Computed values

Fm-3m Co2MnGe(111) on R-3m TlErS2(0001) / r2SCAN+rVV10 with HSE06 band edges (remark: this method failed a lab check: a barrier's change between two metals on one substrate; 4f levels left out) / n-type SBH 0.42 eV / p-type SBH 1.39 eV
NaTa0.25Nb0.75O3/SrZr0.25Ti0.75O3 on NaTa0.25Nb0.75O3(001) / a dielectric-dependent hybrid + spin-orbit coupling (remark: this method failed a lab check: barrier for electrons) / conduction-band edge of SrZr₀.₂₅Ti₀.₇₅O₃ above that of NaTa₀.₂₅Nb₀.₇₅O₃ 0.338 eV
P-1 HfZrO4(101) [baddeleyite (-101)] on P3121 Se(10-10) / r2SCAN+rVV10 with HSE06 band edges / valence-band edge of HfZrO₄ above that of Se -2.01 eV / conduction-band edge of HfZrO₄ above that of Se 1.78 eV
TiSi(111)/Si(001) contact with Sn dopant atoms on interfacial Si sites, 1.12 x 10^14 cm^-2 / HSE (remark: an idealized interface; the same calculation in r2SCAN failed its lab check) / Schottky barrier height for electrons 0.51 eV / Schottky barrier height for holes 0.64 eV
C2/m NbAs2(20-1) on Pmc21 ScAlN2(110) [wurtzite (10-10)] / r2SCAN+rVV10 with HSE06 band edges (remark: this method failed a lab check: a barrier's change between two metals on one substrate) / n-type SBH 1.97 eV / p-type SBH 2.24 eV
MgPt on amorphous ZrO2 / r²SCAN (remark: a learned potential made the glass) / separated-electrode WF 3.540 eV / unrelaxed work of separation 2.135 J m⁻²
Pnma LaRhO3(110) on P2/c YTaO4(001) / r2SCAN+rVV10 / work of separation 1.41 J m⁻² / shortest interfacial contact distance 2.03 Å / interfacial dipole -1.48 eV
interface between zinc and boron phosphide (110) / r2SCAN with HSE06 band edges (remark: this method failed a lab check: a barrier's change between two contacts on one III–V crystal; this method failed a lab check: a barrier's change between two nitrides or other such compounds on Si or Ge) / n-type SBH 1.47 eV / p-type SBH 0.48 eV
gold (100) [Fm3̄m] covered by strontium hafnate (010) [Pnma] / r2SCAN+rVV10 (remark: an idealized interface; this method failed its lab check) / inverse interface capacitance (electronic response only) -0.9 m²/F / frozen-ion interfacial contribution to the equivalent oxide thickness -0.3 Å
cesium oxide (0001) [R3̄m] covered by hafnium disulfide (0001) [P3̄m1] / r2SCAN+rVV10 / work of separation 0.55 J m⁻² / shortest interfacial contact distance 3.37 Å / interfacial dipole 3.50 eV
interface between Y₃Si₅ and silicon (111), with Sb segregated at the interface / r²SCAN / specific interface energy γ_i 0.41 J m⁻²
ZrTe₅ homobilayer / r2SCAN+rVV10 / layer-breathing force constant per unit area (K_z) 42.1 GPa/nm / shear stiffness 5.2 GPa/nm / van der Waals gap (nucleus to nucleus) 2.050 Å